Calculated properties

According to rev-vdW-DF2, monoclinic PbH4 in C2/c, no. 15 has a calculated minimum direct band gap of 3.668 eV.
According to r2SCAN0, triclinic Au2BaSiS3Se in P1, no. 1 has an onset energy of strong light absorption (abs. coeff. 10/μm) of 4.278 eV, a power reflection coefficient at 589 nm of 16.98 %, a 589 nm refractive index of 2.401, a k (589 nm) of 0.000, a 193 nm refractive index of 2.562 and a k (193 nm) of 1.567.
At the DFT (r2SCAN) level, orthorhombic-I ZrO2 in Pbca shows an electron band mass of 1.43 mₑ.
According to r2SCAN+D4, triclinic C4H8N2O2Te in P-1, no. 2 has a ΔHf of -0.1 eV atom⁻¹.
At the DFT-LDA level, Si2GeSn in P2/m (+1.5% biaxial strain in the (010) plane) shows an E_strain of 4.500 meV atom⁻¹ and a mean in-plane stress σ∥ (positive = tensile) of 2.092 GPa.
At the evGW@r2SCAN level, monoclinic germane (GeH4) in C2/c, no. 15 shows a calculated minimum direct band gap of 4.041 eV and a median optical excitation energy of 7.872 eV.
At the DFT (PBEsol) level, orthorhombic Ca2Cs2H2Cl3F in Cmme, no. 67 shows a cell volume per atom of 25 Å^3/atom.
At the DFT (PBEsol) level, orthorhombic HgSn2MgSe4 in Imma, no. 74 (Imma order with 46% unlike pairs) shows a ΔHf of -0.5 eV atom⁻¹.
According to PET-OMat-S (machine-learned potential), tetragonal TaTl2CsSe4 in I-42m, no. 121 has a bulk modulus K of 16 GPa.
According to PET-MAD-S 1.6 (machine-learned potential), rhombohedral ZnSn4SeTe4 in R3m, no. 160 (remark: doubtful: it relaxed to a cell whose proportions differ from the given one's by over 8%) has a cell volume per atom of 31 Å^3/atom.
At the DFT (PBEsol) level, tetragonal AlGaPd2Co2Mn2 in P-4m2, no. 115 shows a bulk modulus K of 182 GPa.
According to DFT (r2SCAN), monoclinic Ga8LaSr in C2/m, no. 12 (+0.5% biaxial strain in the (001) plane) has a cell volume per atom of 21 Å^3/atom.
According to M06-2X, trigonal CrRbTeO6 in P312, no. 149 (at 15 GPa) has a calculated Eg of 5.3 eV.
At the DD-RSH-CAM level, Si2H4O2SSe in Pc (at 1 GPa) shows a calculated minimum direct band gap of 5.745 eV.
According to MACE-MPA-0 (machine-learned potential), orthorhombic Ir3Ag3Co2 in Amm2, no. 38 has a bulk modulus K of 164 GPa.
According to TM, tetragonal Ni2ZrSi2 in I4/mmm, no. 139 (+2% biaxial strain in the (001) plane) has a N(E) within ~0.2 eV of EF of 0.535 states/eV per atom, an E_strain of 7.376 meV atom⁻¹ and a mean in-plane stress σ∥ (positive = tensile) of 4.651 GPa.
According to r2SCAN+rVV10, trigonal Ti2Mo3Se7Te3 in P3m1, no. 156 has a theoretical density of 6.450 g/cm^3, a ⟨dNN⟩ of 2.585 Å, an a-axis length of 3.478 Å, a c-axis length of 32.42 Å and a ⟨d⟩ from the Mo site to its 6 NNs of 2.623 Å.
According to DFT (r2SCAN), monoclinic InBi2O4F in C2/m, no. 12 (+1.6% biaxial strain in the (001) plane) has a calculated Eg of 2.7 eV.
According to DFT-LDA, tetragonal Sn2BiNi4Sb in I4/mmm, no. 139 (remark: doubtful: it includes the strain energy of another functional's geometry) has a ΔHf of 0.2 eV atom⁻¹.
According to r2SCAN+D3(BJ), orthorhombic Cu3CaO4 in Cmmm, no. 65 (-1.5% uniaxial strain along [010], other dimensions held) has a maximum spin magnetic moment on a single atom of 0.570 μB.
At the TASK level, orthorhombic CdPb2S2Se in Imm2, no. 44 (+2.25% shear strain between [001] and [100]) shows a hole eff. mass (directional harmonic avg.) of 0.305 mₑ.
At the DFT (r2SCAN) level, cubic Laves phase lanthanum dialuminide in Fd-3m, no. 227 shows a cell volume per atom of 22 Å^3/atom.
At the hybrid DFT (HSE06) level, BaNaSeF in P4/nmm shows a calculated minimum direct band gap of 3.881 eV and a hole eff. mass (directional harmonic avg.) of 0.945 mₑ.
According to vdW-DF-C09, cubic cesium hydride (CsH) in Pm-3m, no. 221 (+3% biaxial strain in the (111) plane) (remark: doubtful) has an electron band mass of 0.37 mₑ.